Relaxed structures from a DFT study of a free-standing (110) film of 10 cation layers cut from zinc blende (F-43m) ZnO; indexed on a 4.5 × 4.5 × 4.5 Å cell, 2×2 cell, with 3 H2O taken up on each face per 58 Å² cell

They can include metastable forms, forms that only their symmetry keeps from distorting, and reference structures, such as a clean host or a free molecule. Many lattices were held, and may come from another functional. Learned potentials proposed many of the starting structures, and made any amorphous part.

A film (12 H, 46 O and 40 Zn atoms), relaxed in r2SCAN+rVV10:
98
Lattice="6.4283 0 0 0 9.091 0 0 0 32.8" pbc="T T F"
H 1.598 1.224 7.005
H 1.594 5.393 7.181
O 4.813 1.061 8.044
O 1.599 1.172 7.964
H 4.813 2.036 8.064
O 1.598 5.577 8.125
H 4.813 7.255 8.384
H 1.6 7.273 8.605
H 1.599 2.544 8.671
Zn 6.411 0.25 8.928
Zn 3.216 0.25 8.929
O 4.815 3.708 9.075
Zn 0.097 4.566 9.184
Zn 3.104 4.564 9.177
O 4.815 7.829 9.158
O 1.6 8.013 9.256
O 1.6 3.27 9.378
Zn 4.816 2.373 10.587
O 3.255 1.136 10.727
O 6.374 1.135 10.726
O 0.039 5.687 10.803
O 3.163 5.689 10.791
Zn 4.816 6.74 10.813
Zn 1.601 6.869 10.875
Zn 1.6 2.131 10.993
Zn 3.249 0.021 12.341
Zn 6.384 0.021 12.342
O 4.818 3.402 12.317
Zn 3.211 4.53 12.383
Zn 6.422 4.534 12.403
O 4.817 7.93 12.369
O 1.602 8.023 12.432
O 1.602 3.403 12.461
Zn 4.818 2.288 13.942
O 3.222 1.137 13.974
O 6.412 1.135 13.976
O 0 5.686 14.003
O 3.206 5.69 13.976
Zn 1.602 6.835 14.003
Zn 4.818 6.819 13.994
Zn 1.602 2.248 14.056
Zn 3.214 0.006 15.584
Zn 6.42 0.006 15.587
O 1.6 3.414 15.631
O 4.819 3.41 15.572
Zn 3.21 4.544 15.572
Zn 6.424 4.552 15.617
O 1.602 7.966 15.609
O 4.817 7.956 15.596
O 3.212 1.148 17.187
O 6.421 1.138 17.199
Zn 1.598 2.273 17.236
Zn 4.821 2.283 17.191
O 3.21 5.687 17.172
O 6.423 5.682 17.232
Zn 1.602 6.822 17.207
Zn 4.817 6.821 17.203
Zn 3.21 4.522 18.747
Zn 3.21 0.018 18.794
Zn 6.422 0.001 18.802
O 1.59 3.411 18.837
O 4.828 3.407 18.811
O 1.606 7.962 18.812
O 4.812 7.961 18.809
Zn 6.422 4.561 18.861
O 3.21 5.677 20.341
O 6.423 1.112 20.429
O 3.21 1.205 20.366
Zn 4.856 2.296 20.448
Zn 1.601 6.806 20.407
Zn 4.818 6.807 20.406
Zn 1.562 2.292 20.467
O 6.423 5.675 20.485
Zn 3.21 4.404 21.808
Zn 3.211 0.052 21.924
O 1.648 7.963 22.003
O 4.772 7.962 22.003
Zn 6.424 9.015 21.986
O 1.556 3.409 22.078
O 4.865 3.407 22.068
Zn 6.424 4.646 22.215
O 3.211 5.544 23.421
O 3.21 1.195 23.544
O 6.425 1.011 23.641
Zn 1.707 6.84 23.619
Zn 4.715 6.84 23.619
O 6.425 5.983 23.725
Zn 1.594 2.523 23.875
Zn 4.825 2.522 23.868
H 3.211 4.819 24.13
H 3.211 0.455 24.195
H 6.423 0.437 24.415
H 6.422 4.309 24.736
O 3.211 7.851 24.676
O 6.421 3.334 24.754
O 3.21 3.447 24.836
H 3.211 7.668 25.62
H 3.214 3.497 25.795

A film (12 H, 46 O and 40 Zn atoms), relaxed in r2SCAN+rVV10:
98
Lattice="6.4283 0 0 0 9.091 0 0 0 32.8" pbc="T T F"
H 1.9 1.141 7.005
H 1.583 5.465 7.177
O 1.902 1.18 7.964
O 5.026 0.9 8.085
H 4.958 1.873 8.061
O 1.564 5.592 8.13
H 5.057 7.524 8.373
H 1.489 7.27 8.626
H 1.773 2.617 8.672
Zn 0.266 0.444 8.943
Zn 3.344 0.129 8.965
O 4.326 7.467 8.996
O 4.82 3.683 9.063
Zn 0.101 4.548 9.155
Zn 3.154 4.667 9.158
O 1.442 7.995 9.293
O 1.668 3.306 9.386
Zn 4.83 2.39 10.593
O 3.298 1.107 10.713
O 0.008 1.204 10.75
O 3.12 5.674 10.843
O 6.424 5.664 10.788
Zn 4.783 6.726 10.765
Zn 1.558 6.839 10.903
Zn 1.69 2.175 11.006
Zn 3.257 0.003 12.343
Zn 6.395 0.034 12.328
O 4.809 3.392 12.331
O 4.837 7.924 12.326
Zn 3.212 4.53 12.419
Zn 6.414 4.524 12.398
O 1.603 8.022 12.437
O 1.602 3.406 12.49
O 3.221 1.123 13.971
O 6.409 1.124 13.979
Zn 4.816 2.277 13.953
O 0.005 5.682 13.996
O 3.216 5.7 13.999
Zn 1.605 6.833 14.009
Zn 4.83 6.825 13.969
Zn 1.598 2.233 14.069
O 1.604 3.409 15.636
O 4.822 3.404 15.577
Zn 3.214 4.541 15.583
Zn 6.427 4.549 15.611
O 4.821 7.948 15.585
O 1.603 7.961 15.617
Zn 3.217 9.088 15.587
Zn 6.421 9.089 15.592
O 3.216 1.14 17.187
O 6.425 1.132 17.202
Zn 1.603 2.266 17.239
Zn 4.825 2.276 17.195
O 3.213 5.682 17.183
O 6.426 5.674 17.23
Zn 1.604 6.814 17.213
Zn 4.821 6.815 17.196
Zn 3.215 0.008 18.795
O 1.594 3.402 18.84
O 4.833 3.397 18.815
Zn 3.214 4.511 18.751
O 1.61 7.955 18.817
O 4.817 7.952 18.805
Zn 6.427 9.085 18.803
Zn 6.426 4.552 18.859
O 3.214 5.668 20.343
O 6.426 1.102 20.431
O 3.214 1.194 20.368
Zn 1.604 6.795 20.41
Zn 4.822 6.798 20.402
Zn 1.566 2.281 20.469
Zn 4.859 2.285 20.452
O 6.427 5.665 20.484
Zn 3.214 4.396 21.809
Zn 3.213 0.041 21.925
O 1.651 7.952 22.006
O 4.774 7.95 22.001
Zn 6.426 9.001 21.987
O 1.559 3.4 22.079
O 4.868 3.398 22.07
Zn 6.427 4.636 22.213
O 3.214 5.533 23.424
O 3.211 1.186 23.543
O 6.424 1 23.64
Zn 1.71 6.827 23.62
Zn 4.717 6.827 23.618
O 6.427 5.971 23.725
Zn 1.596 2.513 23.875
Zn 4.828 2.512 23.869
H 3.214 4.807 24.132
H 3.211 0.445 24.193
H 6.422 0.427 24.415
H 6.426 4.296 24.737
O 3.214 7.842 24.672
O 6.425 3.321 24.756
O 3.214 3.435 24.836
H 3.215 7.663 25.617
H 3.217 3.488 25.795

A film (12 H, 46 O and 40 Zn atoms), relaxed in r2SCAN+rVV10:
98
Lattice="6.4283 0 0 0 9.091 0 0 0 32.9" pbc="T T F"
H 0.241 1.289 7.015
H 1.561 5.82 7.165
O 0.215 1.566 7.934
O 4.809 5.561 8.075
O 1.592 5.806 8.126
H 4.798 6.533 8.156
H 5.204 2.677 8.575
H 1.33 2.767 8.578
H 1.595 7.246 8.673
Zn 3.233 4.733 8.948
Zn 6.399 4.803 9.009
Zn 6.376 0.14 9.191
O 4.865 8.058 9.238
O 4.87 3.286 9.267
O 1.613 3.426 9.263
O 1.578 8.033 9.331
Zn 3.264 8.909 9.575
O 0.004 5.665 10.829
O 3.221 5.667 10.768
Zn 4.845 6.809 10.766
O 0.018 1.142 10.911
O 3.184 1.164 10.916
Zn 1.58 2.318 10.891
Zn 4.836 2.262 10.919
Zn 1.604 6.745 10.955
Zn 3.222 4.574 12.402
Zn 6.417 4.556 12.448
O 4.811 7.932 12.434
O 1.611 3.44 12.489
O 4.814 3.421 12.489
O 1.614 7.947 12.492
Zn 3.22 9.084 12.533
Zn 6.42 9.07 12.474
O 3.216 5.678 14.044
O 0 1.133 14.079
O 3.214 1.15 14.101
Zn 1.6 2.284 14.08
Zn 4.829 2.281 14.093
O 6.425 5.677 14.079
Zn 1.606 6.804 14.102
Zn 4.821 6.815 14.056
Zn 3.215 4.542 15.647
O 1.604 3.412 15.693
O 4.825 3.413 15.699
Zn 0 4.553 15.699
O 4.822 7.948 15.673
O 1.607 7.953 15.695
Zn 3.216 9.088 15.697
Zn 6.427 9.089 15.686
O 0 1.131 17.295
O 3.215 1.143 17.29
Zn 1.603 2.274 17.3
Zn 4.827 2.274 17.305
O 0 5.677 17.32
O 3.215 5.679 17.257
Zn 1.608 6.813 17.301
Zn 4.822 6.816 17.286
Zn 3.215 4.513 18.833
Zn 3.215 0.008 18.893
O 1.595 3.4 18.914
O 4.834 3.401 18.917
Zn 0 4.553 18.948
O 1.611 7.953 18.905
O 4.818 7.951 18.897
Zn 0 9.084 18.897
O 3.214 5.666 20.429
O 0 1.101 20.525
O 3.214 1.196 20.462
Zn 1.567 2.284 20.547
Zn 4.861 2.284 20.549
Zn 1.605 6.794 20.5
Zn 4.823 6.795 20.494
O 0 5.664 20.575
Zn 3.214 4.396 21.899
Zn 3.214 0.039 22.015
O 1.652 7.948 22.097
O 4.776 7.948 22.094
Zn 0 8.999 22.08
O 1.559 3.4 22.162
O 4.869 3.4 22.164
Zn 0 4.637 22.307
O 3.214 5.532 23.516
O 3.215 1.184 23.633
O 0.001 0.998 23.734
Zn 1.711 6.827 23.715
Zn 4.717 6.827 23.712
O 0 5.972 23.819
Zn 1.598 2.511 23.958
Zn 4.829 2.512 23.959
H 3.214 4.805 24.222
H 3.215 0.445 24.285
H 0.001 0.427 24.51
O 6.427 3.322 24.842
H 6.427 4.297 24.826
O 3.215 7.84 24.768
O 3.213 3.433 24.926
H 3.216 7.658 25.712
H 3.211 3.483 25.885

A film (12 H, 46 O and 40 Zn atoms), relaxed in r2SCAN+rVV10:
98
Lattice="6.4283 0 0 0 9.091 0 0 0 32.9" pbc="T T F"
H 0.251 1.278 6.979
H 1.566 5.814 7.128
O 0.221 1.559 7.897
O 4.805 5.558 8.04
O 1.592 5.802 8.089
H 4.796 6.53 8.124
H 5.207 2.671 8.534
H 1.334 2.763 8.54
H 1.595 7.239 8.637
Zn 3.232 4.731 8.917
Zn 6.398 4.798 8.968
Zn 6.377 0.135 9.156
O 4.874 3.279 9.226
O 1.616 3.422 9.226
O 4.866 8.055 9.204
O 1.579 8.027 9.294
Zn 3.263 8.904 9.537
O 3.222 5.663 10.737
Zn 4.846 6.806 10.735
O 0.004 5.663 10.785
O 0.02 1.138 10.876
O 3.184 1.16 10.877
Zn 1.581 2.314 10.853
Zn 4.836 2.257 10.877
Zn 1.605 6.741 10.921
O 1.611 3.438 12.449
O 4.813 3.418 12.446
Zn 3.222 4.573 12.374
Zn 6.417 4.552 12.401
O 4.812 7.93 12.401
Zn 6.421 9.066 12.439
O 1.615 7.944 12.456
Zn 3.221 9.08 12.493
O 6.427 1.13 14.045
Zn 1.6 2.281 14.038
Zn 4.827 2.278 14.045
O 3.215 5.675 14.018
O 6.425 5.679 14.025
Zn 4.819 6.814 14.025
O 3.213 1.147 14.06
Zn 1.606 6.803 14.068
O 1.604 3.41 15.649
O 4.821 3.414 15.646
Zn 3.212 4.547 15.631
Zn 6.427 4.55 15.636
O 4.82 7.947 15.641
O 1.606 7.954 15.658
Zn 3.215 9.085 15.655
Zn 6.425 9.089 15.655
Zn 4.821 2.271 17.241
O 3.21 5.682 17.242
O 6.427 5.686 17.242
O 3.213 1.137 17.253
O 6.425 1.13 17.267
Zn 1.603 2.273 17.252
Zn 1.605 6.818 17.267
Zn 4.818 6.818 17.26
O 4.817 3.422 18.838
Zn 0.002 4.553 18.847
Zn 3.211 9.074 18.84
O 1.603 3.406 18.859
Zn 3.205 4.556 18.856
O 4.819 7.945 18.875
O 1.6 7.951 18.875
Zn 6.422 9.086 18.88
O 3.217 1.128 20.447
Zn 4.823 2.265 20.405
O 3.213 5.712 20.447
O 6.414 5.692 20.449
O 6.413 1.113 20.5
Zn 1.595 2.25 20.462
Zn 1.589 6.824 20.501
Zn 4.823 6.846 20.522
O 1.618 3.413 22.025
O 4.783 3.435 22.021
Zn 0.007 4.532 22.019
Zn 3.179 4.589 22.045
Zn 3.203 9.015 21.982
O 1.602 7.938 22.114
O 4.82 7.937 22.16
Zn 0.015 9.08 22.167
Zn 4.86 2.089 23.362
O 3.176 1.211 23.607
O 0.034 1.239 23.696
Zn 1.546 2.41 23.745
O 0.043 5.555 23.67
O 3.213 5.696 23.672
Zn 1.566 7.073 23.931
Zn 4.828 7.004 23.981
H 3.192 0.425 24.264
H 0.377 4.946 24.362
H 2.931 5.037 24.358
O 3.187 8.076 24.81
H 6.391 8.804 24.776
O 6.401 7.833 24.859
O 1.816 3.835 25.003
H 3.163 8.085 25.771
H 1.842 3.556 25.921

A film (12 H, 46 O and 40 Zn atoms), relaxed in r2SCAN+rVV10:
98
Lattice="6.4283 0 0 0 9.091 0 0 0 32.8" pbc="T T F"
H 6.224 6.064 6.995
H 4.895 0.947 7.126
H 3.925 5.994 7.474
O 2.948 5.883 7.641
O 5.612 5.825 7.696
H 2.571 6.728 7.984
O 4.901 1.025 8.085
H 4.729 2.703 8.539
H 5.182 7.085 8.572
Zn 6.377 4.584 9.001
O 1.72 8.136 8.972
Zn 0.027 0.008 9.086
O 1.443 3.416 9.064
Zn 2.988 4.49 9.149
Zn 3.407 9.089 9.079
O 4.688 3.454 9.184
O 4.943 7.777 9.266
Zn 1.588 2.273 10.607
Zn 1.6 6.917 10.562
O 3.225 1.138 10.677
O 6.407 1.122 10.703
O 0.052 5.679 10.689
O 3.161 5.684 10.712
Zn 4.824 2.261 10.813
Zn 4.825 6.68 10.901
Zn 3.191 0.006 12.294
O 1.619 3.358 12.292
O 4.832 3.453 12.342
Zn 0.058 4.543 12.289
Zn 3.179 4.542 12.322
O 1.596 7.953 12.263
Zn 6.422 9.086 12.318
O 4.803 7.961 12.368
O 3.219 1.134 13.909
O 6.42 1.131 13.927
Zn 1.605 2.26 13.913
Zn 4.821 2.279 13.929
O 0.006 5.681 13.905
O 3.205 5.683 13.924
Zn 1.604 6.83 13.881
Zn 4.82 6.807 13.968
O 1.603 3.401 15.521
O 4.818 3.417 15.529
Zn 0.003 4.548 15.514
Zn 3.205 4.546 15.531
O 1.605 7.952 15.508
Zn 3.214 9.087 15.513
Zn 6.427 9.089 15.54
O 4.821 7.952 15.56
O 3.211 1.134 17.122
Zn 1.603 2.271 17.133
Zn 4.819 2.269 17.122
O 0 5.683 17.122
O 3.207 5.684 17.134
Zn 1.603 6.825 17.126
O 6.425 1.13 17.151
Zn 4.819 6.814 17.168
O 1.603 3.403 18.741
O 4.816 3.42 18.721
Zn 0.002 4.552 18.729
Zn 3.202 4.554 18.746
O 1.599 7.948 18.745
Zn 3.209 9.074 18.714
O 4.818 7.948 18.774
Zn 6.423 9.085 18.766
O 3.216 1.124 20.327
Zn 1.594 2.247 20.345
Zn 4.822 2.261 20.288
O 3.212 5.711 20.335
O 6.414 5.691 20.332
O 6.413 1.11 20.388
Zn 1.59 6.826 20.375
Zn 4.823 6.845 20.418
O 1.619 3.41 21.908
O 4.784 3.432 21.905
Zn 0.008 4.53 21.901
Zn 3.18 4.586 21.931
Zn 3.203 9.014 21.865
O 1.603 7.935 21.994
O 4.82 7.937 22.053
Zn 0.016 9.078 22.057
Zn 4.862 2.087 23.246
O 3.177 1.21 23.49
O 0.035 1.238 23.585
Zn 1.547 2.409 23.629
O 0.045 5.553 23.553
O 3.215 5.693 23.559
Zn 1.568 7.07 23.813
Zn 4.829 7.002 23.872
H 3.193 0.423 24.148
H 0.378 4.944 24.245
H 2.931 5.035 24.245
O 6.404 7.828 24.745
O 3.187 8.075 24.695
H 6.394 8.8 24.666
O 1.817 3.834 24.887
H 3.156 8.085 25.656
H 1.843 3.555 25.805

A film (12 H, 46 O and 40 Zn atoms), relaxed in r2SCAN+rVV10:
98
Lattice="6.4283 0 0 0 9.091 0 0 0 32.9" pbc="T T F"
H 4.127 5.484 7.024
H 4.76 0.898 7.202
H 1.812 5.792 7.505
O 3.591 5.832 7.743
O 0.879 5.979 7.786
O 4.758 1.034 8.154
H 1.028 6.882 8.217
H 4.971 2.729 8.581
H 4.431 7.034 8.553
Zn 3.218 0.001 9.146
O 1.752 3.362 9.143
Zn 3.264 4.516 9.142
O 1.503 8.179 9.102
Zn 6.223 9.081 9.138
O 5.009 3.487 9.217
Zn 0.28 4.559 9.168
O 4.702 7.716 9.242
Zn 1.607 2.234 10.682
Zn 1.618 6.926 10.674
O 3.252 1.121 10.762
O 6.393 1.116 10.752
O 0.053 5.695 10.763
O 3.152 5.672 10.778
Zn 4.826 2.275 10.859
Zn 4.809 6.681 10.922
Zn 0.008 0.001 12.376
Zn 3.226 0 12.38
O 1.587 3.347 12.358
O 4.809 3.455 12.398
Zn 0.034 4.543 12.367
Zn 3.147 4.534 12.376
O 4.831 7.945 12.41
O 1.617 7.964 12.358
O 3.222 1.136 13.986
O 6.415 1.13 13.99
Zn 1.602 2.257 13.984
Zn 4.821 2.285 13.992
O 0.007 5.68 13.978
O 3.204 5.677 13.985
Zn 1.607 6.828 13.965
Zn 4.819 6.803 14.019
O 1.605 3.401 15.59
O 4.821 3.417 15.596
Zn 0.005 4.548 15.589
Zn 3.208 4.547 15.597
O 4.818 7.948 15.617
O 1.604 7.955 15.585
Zn 3.214 9.087 15.589
Zn 6.423 9.089 15.603
O 3.213 1.135 17.196
O 6.425 1.129 17.217
Zn 1.604 2.27 17.202
Zn 4.821 2.271 17.191
O 0.001 5.685 17.194
O 3.209 5.684 17.202
Zn 1.605 6.826 17.201
Zn 4.82 6.816 17.231
O 1.605 3.403 18.81
O 4.819 3.421 18.79
Zn 0.005 4.553 18.8
Zn 3.205 4.556 18.814
O 4.821 7.948 18.84
O 1.602 7.951 18.819
Zn 3.212 9.076 18.788
Zn 6.425 9.087 18.834
O 3.221 1.127 20.399
Zn 1.598 2.249 20.415
Zn 4.826 2.264 20.358
O 3.216 5.712 20.404
O 6.418 5.692 20.402
Zn 1.594 6.827 20.447
O 6.417 1.112 20.457
Zn 4.827 6.846 20.486
Zn 3.211 9.016 21.937
O 1.625 3.412 21.979
O 4.79 3.434 21.976
Zn 0.014 4.532 21.972
Zn 3.186 4.588 22.002
O 1.61 7.937 22.066
O 4.827 7.937 22.122
Zn 0.023 9.079 22.126
Zn 4.871 2.089 23.318
O 3.185 1.213 23.562
O 0.049 5.555 23.625
O 3.22 5.694 23.631
O 0.043 1.238 23.654
Zn 1.554 2.41 23.698
Zn 4.839 7.003 23.943
Zn 1.578 7.072 23.883
H 3.202 0.426 24.219
H 0.383 4.946 24.316
H 2.936 5.035 24.316
H 6.405 8.802 24.735
O 6.415 7.83 24.816
O 3.199 8.076 24.765
O 1.82 3.835 24.958
H 3.17 8.087 25.726
H 1.845 3.555 25.876
